Calculated properties

We ran PBEsol on ScPt5Si (space group P4/mmm) and found that its resistivity at 300 K is 11 μΩ cm.
When orthorhombic AgCuY (space group #63) is calculated with r²SCAN, the resistivity at 300 K is 20 μΩ cm.
We ran r²SCAN on orthorhombic ordered LaGe$_{0.5}$Si$_{0.5}$ (space group #26) and found that its resistivity at 300 K is 73 μΩ cm.
We ran PBEsol on tetragonal GaZn$_{3}$La (space group #107) and found that its resistivity at 300 K is 17 μΩ cm.
We ran r²SCAN on W2C (space group R-3m) and found that its resistivity at 300 K is 14 μΩ cm. Experimentally, W2C (hexagonal) has a resistivity of 81 μΩ cm.
We ran PBEsol on Ta2W4Mo (space group R-3m) and found that its resistivity at 300 K is 5 μΩ cm.
When monoclinic W$_{2}$TiCN$_{2}$ (space group #8) is calculated with PBEsol (remark: doubtful), the resistivity at 300 K is 23 μΩ cm.
When SrAg2Al (space group R3m) (on the lattice of SrAg2Zn) is calculated with PBEsol, the resistivity at 300 K is 17 μΩ cm.
When Hf4AgGaN2 (space group P-6m2) is calculated with PBEsol, the resistivity at 300 K is 33 μΩ cm.
We ran r²SCAN on tetragonal Au$_{2}$WNb$_{2}$ (space group #139) and found that its resistivity at 300 K is 37 μΩ cm.
When trigonal Sc$_{2}$YS$_{3}$ (space group #164) is calculated with r²SCAN (remark: doubtful), the resistivity at 300 K is 32 μΩ cm.
We ran PBEsol on tetragonal Al$_{2}$La$_{4}$O (space group #139) and found that its resistivity at 300 K is 127 μΩ cm.
We ran r²SCAN on orthorhombic Mo$_{2}$C (space group #58) and found that its resistivity at 300 K is 22 μΩ cm. Experiment gives Mo2C (hexagonal, P63/mmc) a resistivity of 97.5 μΩ cm.
When tetragonal AlCuLaSi$_{2}$ (space group #107) (on the lattice of LaPtAlSi2) is calculated with PBEsol, the resistivity at 300 K is 20 μΩ cm.
When orthorhombic InNiAuPd (space group #47) is calculated with r²SCAN, the resistivity at 300 K is 11 μΩ cm.
When tetragonal ZnCu$_{3}$Sc$_{2}$Mg$_{2}$ (space group #115) (on the lattice of Mg2Sc2Au3Zn) is calculated with PBEsol, the resistivity at 300 K is 25 μΩ cm.